Calculated properties

pristine Ru(0001), surface Ru atom (bonded to 9 Ru, and to 2 C and Ru of the adsorbate; 0.2 Å above the adsorbate-free surface's top heavy atom) beside reacted (benzene)(1,3-cyclohexadiene)ruthenium (split into C12H13Ru (on Ru) and H (on Ru)), adsorbed at a surface density of 0.99 × 10¹⁴ per cm²
functional: r²SCAN ΔSCF on r²SCAN+rVV10 geometries
remark: its lab check passed, but had no case like this; other products may be lower
Ru 3d5/2 BE (vs. EF, one-point calibration to experiment): 279.91 eV
XPS chemical shift of Ru 3d5/2 from the substrate component: -0.08 eV
Ru 3d5/2 initial-state shift vs. the substrate line: -0.08 eV
Ru 3d5/2 final-state shift vs. the substrate line: 0.00 eV